formula	symmetry	case	functional	result
Ni7Si16	Fm-3m	no spin	r²SCAN	calculated bandgap 0.00 eV
half-Heusler MgNiSb	F-43m	-	r2SCAN+rVV10	ΔE_f -0.43 eV per atom